Computed values

reaction RuCp2* → Ru(Cp)* + (Cp)* on Al-terminated RuAl(100) precovered with 5.0 C2H5 per nm², 1.61 nm² of surface per periodic cell by harmonic transition-state theory on rev-vdW-DF2 (remark: this method missed its lab check on clean surfaces' barriers; a lower path may have been missed; DFT didn't follow the whole path; may be too fast, as any rise to the separated fragments isn't counted) → log10(kf/s⁻¹) at 200 °C -20.2, log10(kf/s⁻¹) at 300 °C -14.7, log10(kf/s⁻¹) at 400 °C -10.7, log10(sr) at 300 °C, with sr the reactive sticking coefficient without blocking by the layer -27.4
Ir(c-CCH2CH2CHCHCH2CH2CH)* → Ir* + c-CCH2CH2CHCHCH2CH2CH* on Ir(100) by harmonic transition-state theory on optB88-vdW//rev-vdW-DF2 (remark: the same calculation in rev-vdW-DF2 missed its lab check on barriers; a much lower path may exist; an earlier saddle may be higher; further bonds break past the saddle) → log10(kf/s⁻¹) at 200 °C 1.0, log10(kf/s⁻¹) at 300 °C 3.1, log10(kf/s⁻¹) at 400 °C 4.6, common logarithm of the rate constant of the back reaction in s⁻¹ per site, at 300 °C and unit coverages 6.6
the reaction (CH3)2NNH2* → N(CH3)2* + NH2* on Ru(0001) precovered with 2.9 CH2CHCH2 per nm², 1.02 nm² cell by harmonic transition-state theory on rev-vdW-DF2 (remark: this method missed its lab check on clean surfaces' barriers; may be too fast, as any rise to the separated fragments isn't counted) → log10(kf/s⁻¹) at 200 °C 9.2, log10(kf/s⁻¹) at 300 °C 9.9, log10(kf/s⁻¹) at 400 °C 10.4
the reaction Zn(C2H5)2* → Zn(C2H5)* + C2H5* on Pt(111) by harmonic transition-state theory on r2SCAN+rVV10//rev-vdW-DF2 (remark: the same calculation in rev-vdW-DF2 missed its lab check on barriers; it probably has a faster way to split; the saddle is mainly another motion than the bond's breaking) → log10(kf/s⁻¹) at 200 °C 12.4, log10(kf/s⁻¹) at 300 °C 12.4, log10(kf/s⁻¹) at 400 °C 12.4, common logarithm of the rate constant of the back reaction in s⁻¹ per site, at 300 °C and unit coverages 0.2, log10 γ at 300 °C, γ = reaction probability per gas-surface collision 0.0
F atom transfer from adsorbed PF2 to the Si-terminated Mo5Si3(110) surface, leaving PF* by harmonic transition-state theory on optB88-vdW//rev-vdW-DF2 (remark: the same calculation in rev-vdW-DF2 missed its lab check on barriers) → log10(kf/s⁻¹) at 200 °C 4.0, log10(kf/s⁻¹) at 300 °C 5.5, log10(kf/s⁻¹) at 400 °C 6.6, common logarithm of the rate constant of the back reaction in s⁻¹ per site, at 300 °C and unit coverages 4.0
SiH4* + I* → SiH3* + HI* on Si-terminated tetragonal MoSi2(112) at a precoverage of 5.6 I/nm², 1.24 nm² of surface per periodic cell by harmonic transition-state theory on optB88-vdW//rev-vdW-DF2 (remark: the same calculation in rev-vdW-DF2 missed its lab check on clean surfaces' barriers; the surface itself rearranges; the layer rearranges into a higher form than its reference, and a lower one may exist; the search may have missed a lower arrangement of the layer) → log₁₀(k1/s⁻¹), forward step, per site with θ = 1 for each adsorbed reactant, T = 200 °C -3.2, log₁₀(k1/s⁻¹), forward step, per site with θ = 1 for each adsorbed reactant, T = 300 °C -0.5, log₁₀(k1/s⁻¹), forward step, per site with θ = 1 for each adsorbed reactant, T = 400 °C 1.4
Si2Cl6* dissociation to SiCl2SiCl3* and Cl* on the Ni/Si-terminated NiSi(111) surface at a preadsorbed PF3 coverage of 2.6 nm⁻², 1.16 nm² of surface per periodic cell by harmonic transition-state theory on rev-vdW-DF2 (remark: this method missed its lab check on clean surfaces' barriers; the saddle is mainly another motion than the bond's breaking; may be too fast, as any rise to the separated fragments isn't counted) → log10(kf/s⁻¹) at 200 °C 5.4, log10(kf/s⁻¹) at 300 °C 6.5, log10(kf/s⁻¹) at 400 °C 7.3, log10(sr) at 300 °C, with sr the reactive sticking coefficient without blocking by the layer -6.9
H loss from SiHCl3* to give SiCl3* and H* on the Si-terminated (112) facet of tetragonal-phase WSi2 already carrying 6.4 Br adatoms per nm², 1.24 nm² of surface per periodic cell by harmonic transition-state theory on r2SCAN+rVV10//rev-vdW-DF2 (remark: the same calculation in rev-vdW-DF2 missed its lab check on clean surfaces' barriers; the surface itself rearranges; the layer has a lower arrangement that the search missed; the barrier may be too high, as the path starts above the reactants' lowest state; the layer rearranges into a higher form than its reference, and a lower one may exist; may be too fast, as any rise to the separated fragments isn't counted) → log10(kf/s⁻¹) at 200 °C -5.2, log10(kf/s⁻¹) at 300 °C -2.2, log10(kf/s⁻¹) at 400 °C -0.1
SiH3Cl(ads) → SiH2Cl(ads) + H(ads) on Si-terminated NiSi2(111), CO-precovered at 7.8 nm⁻², 1.15 nm² of surface per periodic cell by harmonic transition-state theory on optB88-vdW//rev-vdW-DF2 (remark: the same calculation in rev-vdW-DF2 missed its lab check on clean surfaces' barriers; the surface itself rearranges; the layer rearranges into a lower form than its reference; an adsorbed state may be short-lived; the layer has a lower arrangement that the search missed; counts from the reactant's rearranged layer; the layer is metastable) → log10(kf/s⁻¹) at 200 °C 1.0, log10(kf/s⁻¹) at 300 °C 2.9, log10(kf/s⁻¹) at 400 °C 4.3
the reaction C2H6* → C2H5* + H* on Al-terminated Ni2Al3(10-11) by harmonic transition-state theory on RPBE//rev-vdW-DF2 → log10(kf/s⁻¹) at 200 °C -0.6, log10(kf/s⁻¹) at 300 °C 1.4, log10(kf/s⁻¹) at 400 °C 2.8, common logarithm of the rate constant of the back reaction in s⁻¹ per site, at 300 °C and unit coverages 0.0, log10 γ at 300 °C, γ = reaction probability per gas-surface collision -13.2
the reaction Pt(CO)* → Pt* + CO* on Si-terminated PtSi(011) (axes b < a < c) precovered with 12.7 Pt per nm², 1.58 nm² cell by harmonic transition-state theory on rev-vdW-DF2 (remark: this method missed its lab check on clean surfaces' barriers; the surface itself rearranges; the layer rearranges into a lower form than its reference; the layer has a lower arrangement that the search missed; the barrier may be too high, as the path starts above the reactants' lowest state; counts from the reactant's rearranged layer; the top may be too high, as its layer is in a higher form than the reactant's; the layer is metastable) → log10(kf/s⁻¹) at 200 °C 3.8, log10(kf/s⁻¹) at 300 °C 5.3, log10(kf/s⁻¹) at 400 °C 6.4
(CH3)2NNH2(a) → N(CH3)2(a) + NH2(a) on oxygen-precovered molybdenum (110) at 10.7 O nm⁻², 1.12 nm² of surface per periodic cell by harmonic transition-state theory on r2SCAN+rVV10//rev-vdW-DF2 (remark: the same calculation in rev-vdW-DF2 missed its lab check on clean surfaces' barriers; the layer rearranges into a higher form than its reference, and a lower one may exist; the layer has a lower arrangement that the search missed) → log10(kf/s⁻¹) at 200 °C 5.8, log10(kf/s⁻¹) at 300 °C 7.2, log10(kf/s⁻¹) at 400 °C 8.1
reaction ZrCl4* + AlCl3* → AlCl4* + ZrCl3* on D0₂₃-structured ZrAl3(110) with Al termination by harmonic transition-state theory on r2SCAN+rVV10//rev-vdW-DF2 (remark: the same calculation in rev-vdW-DF2 missed its lab check on barriers; a much lower path may exist; further bonds break past the saddle) → log₁₀(k1/s⁻¹), forward step, per site with θ = 1 for each adsorbed reactant, T = 200 °C -9.3, log₁₀(k1/s⁻¹), forward step, per site with θ = 1 for each adsorbed reactant, T = 300 °C -5.5, log₁₀(k1/s⁻¹), forward step, per site with θ = 1 for each adsorbed reactant, T = 400 °C -2.8, common logarithm of the rate constant of the back reaction in s⁻¹ per site, at 300 °C and unit coverages 3.0
reaction AlH3(N(CH3)3)* → AlH3* + N(CH3)3* on Al-terminated Al3Ta(110) precovered with 5.7 I per nm², 1.4 nm² of surface per periodic cell by harmonic transition-state theory on rev-vdW-DF2 (remark: this method missed its lab check on clean surfaces' barriers; the layer rearranges into a higher form than its reference, and a lower one may exist; an adsorbed state may be short-lived; the surface itself rearranges; only an estimate, as no saddle converged; may be too fast, as any rise to the separated fragments isn't counted) → log10(kf/s⁻¹) at 200 °C 2.0, log10(kf/s⁻¹) at 300 °C 4.1, log10(kf/s⁻¹) at 400 °C 5.5
surface step Al(acac)(CH3)2* → Al(CH3)2* + acac* on the nickel (111) surface, acac: acetylacetonate by harmonic transition-state theory on RPBE//rev-vdW-DF2 (remark: a pose with a barely broken bond is lower; DFT didn't follow the whole path; the reactant is unbound in this method, so this means little) → log10(kf/s⁻¹) at 200 °C 5.0, log10(kf/s⁻¹) at 300 °C 6.5, log10(kf/s⁻¹) at 400 °C 7.6
reaction Al(hfac)I2* → AlI2* + hfac* on Al/Cu-terminated η2-CuAl(001) (axes b < c < a), hfac: hexafluoroacetylacetonate by harmonic transition-state theory on r2SCAN+rVV10//rev-vdW-DF2 (remark: the same calculation in rev-vdW-DF2 missed its lab check on barriers; DFT didn't follow the whole path) → log10(kf/s⁻¹) at 200 °C 4.2, log10(kf/s⁻¹) at 300 °C 5.8, log10(kf/s⁻¹) at 400 °C 7.0, common logarithm of the rate constant of the back reaction in s⁻¹ per site, at 300 °C and unit coverages 8.1, log10 γ at 300 °C, γ = reaction probability per gas-surface collision 0.0
the reaction Cu(acac)2* + H* → Cu(acac)* + Hacac* on Al-terminated θ-CuAl2(001) precovered with 16.4 H per nm², 1.83 nm² cell, Hacac: acetylacetone (enol), acac: acetylacetonate by harmonic transition-state theory on r2SCAN+rVV10//rev-vdW-DF2 (remark: the same calculation in rev-vdW-DF2 missed its lab check on clean surfaces' barriers; the surface itself rearranges; the layer rearranges into a higher form than its reference, and a lower one may exist; may include a further rebuilding of the surface; only an estimate, as no saddle converged; may be too fast, as any rise to the separated fragments isn't counted; further bonds break past the saddle) → log₁₀(k1/s⁻¹), forward step, per site with θ = 1 for each adsorbed reactant, T = 200 °C -6.0, log₁₀(k1/s⁻¹), forward step, per site with θ = 1 for each adsorbed reactant, T = 300 °C -2.5, log₁₀(k1/s⁻¹), forward step, per site with θ = 1 for each adsorbed reactant, T = 400 °C -0.1
elementary step Ni(CH2CHCH2)2* → Ni(CH2CHCH2)* + CH2CHCH2* on NiAl(110) (Al/Ni termination) precovered with 2.1 CH2CHCH2 per nm², 0.94 nm² of surface per periodic cell by harmonic transition-state theory on optB88-vdW//rev-vdW-DF2 (remark: the same calculation in rev-vdW-DF2 missed its lab check on clean surfaces' barriers; may be too fast, as any rise to the separated fragments isn't counted) → log10(kf/s⁻¹) at 200 °C 10.4, log10(kf/s⁻¹) at 300 °C 11.0, log10(kf/s⁻¹) at 400 °C 11.4, log10(sr) at 300 °C, with sr the reactive sticking coefficient without blocking by the layer -0.1
step 1,3-cyclohexadiene* → cyclo[CH2CHCHCHCHCH]* + H* on Rh(111) bearing a precoverage of 3.0 PF3 per nm², 1.01 nm² cell, chd: 1,3-cyclohexadiene by harmonic transition-state theory on rev-vdW-DF2 (remark: this method missed its lab check on clean surfaces' barriers; the saddle is mainly another motion than the bond's breaking; may be too fast, as any rise to the separated fragments isn't counted) → log10(kf/s⁻¹) at 200 °C 9.7, log10(kf/s⁻¹) at 300 °C 10.3, log10(kf/s⁻¹) at 400 °C 10.8
reaction Ti(N(CH3)2)2Cl2* → Ti(CH3NCH2)(N(CH3)2)Cl2* + H* on Al-terminated Al3Ti(110) precovered with 8.6 Cl per nm², 1.4 nm² of surface per periodic cell by harmonic transition-state theory on r2SCAN+rVV10//rev-vdW-DF2 (remark: the same calculation in rev-vdW-DF2 missed its lab check on clean surfaces' barriers; the surface itself rearranges; may include a further rebuilding of the surface; the layer is metastable; may be too fast, as any rise to the separated fragments isn't counted) → log10(kf/s⁻¹) at 200 °C -1.6, log10(kf/s⁻¹) at 300 °C 0.8, log10(kf/s⁻¹) at 400 °C 2.5, log10(sr) at 300 °C, with sr the reactive sticking coefficient without blocking by the layer -11.7
reaction Hf(NH2)CpCl* → Hf(NH2)(Cp)* + Cl* on Hf/N-terminated HfN(100) by harmonic transition-state theory on RPBE//rev-vdW-DF2 → log10(kf/s⁻¹) at 200 °C 7.2, log10(kf/s⁻¹) at 300 °C 8.1, log10(kf/s⁻¹) at 400 °C 8.8, common logarithm of the rate constant of the back reaction in s⁻¹ per site, at 300 °C and unit coverages 7.1
dissociation of adsorbed WCl3 into adsorbed WCl2 and Cl on W(110) by harmonic transition-state theory on RPBE//rev-vdW-DF2 (remark: the saddle is mainly another motion than the bond's breaking) → log10(kf/s⁻¹) at 200 °C 6.9, log10(kf/s⁻¹) at 300 °C 7.9, log10(kf/s⁻¹) at 400 °C 8.6, common logarithm of the rate constant of the back reaction in s⁻¹ per site, at 300 °C and unit coverages 2.1
reaction Co(tmeda)(CH3)Cl* + H* → Co(tmeda)Cl* + CH4* on Co(0001), tmeda: tetramethylethylenediamine by harmonic transition-state theory on optB88-vdW//rev-vdW-DF2 (remark: the same calculation in rev-vdW-DF2 missed its lab check on barriers; the barrier may be far too high, as the path may not begin at the reactant's lowest pose; only an estimate, as no saddle converged; further bonds break past the saddle) → log₁₀(k1/s⁻¹), forward step, per site with θ = 1 for each adsorbed reactant, T = 200 °C -4.0, log₁₀(k1/s⁻¹), forward step, per site with θ = 1 for each adsorbed reactant, T = 300 °C -1.1, log₁₀(k1/s⁻¹), forward step, per site with θ = 1 for each adsorbed reactant, T = 400 °C 0.9
Cl elimination from adsorbed SiCl4 to adsorbed SiCl3 on Si-terminated CoSi2(111) carrying 3.4 EtCp/nm², 1.49 nm² of surface per periodic cell by harmonic transition-state theory on r2SCAN+rVV10//rev-vdW-DF2 (remark: the same calculation in rev-vdW-DF2 missed its lab check on clean surfaces' barriers; the layer has a lower arrangement that the search missed; the barrier may be too low, as DFT didn't follow the whole path; may be too fast, as any rise to the separated fragments isn't counted) → log10(kf/s⁻¹) at 200 °C -7.6, log10(kf/s⁻¹) at 300 °C -4.0, log10(kf/s⁻¹) at 400 °C -1.4, log10(sr) at 300 °C, with sr the reactive sticking coefficient without blocking by the layer -16.6
H transfer to the surface (Si3H8* → SiH3SiHSiH3* + H*) on the Si-terminated NbSi2(10-12) slab with a preadsorbed I layer of 5.2 atoms nm⁻², 1.53 nm² of surface per periodic cell by harmonic transition-state theory on RPBE//rev-vdW-DF2 (remark: an adsorbed state may be short-lived; the layer rearranges into a higher form than its reference, and a lower one may exist; the reactant is unbound in this method, so this means little) → log10(kf/s⁻¹) at 200 °C 3.9, log10(kf/s⁻¹) at 300 °C 5.2, log10(kf/s⁻¹) at 400 °C 6.1
reaction SiHCl3* → SiHCl2* + Cl* on Si-terminated IrSi(011) (axes b < a < c) precovered with 3.8 PF3 per nm², 1.57 nm² of surface per periodic cell by harmonic transition-state theory on rev-vdW-DF2 (remark: this method missed its lab check on clean surfaces' barriers; a lower path, on which other bonds change too, may exist; may be too fast, as any rise to the separated fragments isn't counted) → log10(kf/s⁻¹) at 200 °C -1.0, log10(kf/s⁻¹) at 300 °C 1.2, log10(kf/s⁻¹) at 400 °C 2.8, log10(sr) at 300 °C, with sr the reactive sticking coefficient without blocking by the layer -12.1
SiH2I2* dissociation to SiH2I* and I* on the Co/Si-terminated CoSi(100) surface at a preadsorbed PF3 coverage of 4.3 nm⁻², 1.17 nm² of surface per periodic cell by harmonic transition-state theory on optB88-vdW//rev-vdW-DF2 (remark: the same calculation in rev-vdW-DF2 missed its lab check on clean surfaces' barriers; only an estimate, as no saddle converged) → log10(kf/s⁻¹) at 200 °C -3.2, log10(kf/s⁻¹) at 300 °C -0.7, log10(kf/s⁻¹) at 400 °C 1.2, common logarithm of the rate constant of the back reaction in s⁻¹ per site, at 300 °C and unit coverages -6.3, log10(sr) at 300 °C, with sr the reactive sticking coefficient without blocking by the layer -8.9
cyclo[CCCCCHCH]* → CCCHCHCC* on the Si/Ti-terminated (0001) surface of Ti5Si3 by harmonic transition-state theory on rev-vdW-DF2 (remark: this method missed its lab check on barriers; the program warned about an electronic state) → log10(kf/s⁻¹) at 200 °C 2.3, log10(kf/s⁻¹) at 300 °C 4.4, log10(kf/s⁻¹) at 400 °C 5.8, log10 kr (s⁻¹) for the reverse reaction at 300 °C -0.9